Computed values

Within r²SCAN, LaPt2Al4 in Pnma is found to have a nearest neighbours (Pt–Al) of 2.45 Å and a nearest neighbours (La–Al) of 3.29 Å.

Within r²SCAN, Au3In in Pmmn is found to have an interband ε2 (3 eV) of 8.5 and an interband ε2 (5 eV) of 4.0.